[r2SCAN+rVV10, averaged at 300 K] KMnOBr2 in P4/mbm: mean hole effective mass mh* = 1.30 mₑ